First-principles data

IrNi3Cu4 in Cmm2 by DFT-PBEsol (remark: without LO-TO splitting) → top zone-centre optical mode 286 cm-1
GaBr2I in P63/mmc by hybrid DFT (HSE06) (remark: doubtful: it includes the strain energy of another functional's geometry) → formation enthalpy -0.4 eV per atom
potassium metaniobate in Pm-3m, under 8 GPa pressure by DD-r²SCANH → computed VBM–CBM gap 3.4 eV
CrMnPt6 in P4/mmm by SevenNet-0 (machine-learned potential) → cell volume per atom 15 Å³/atom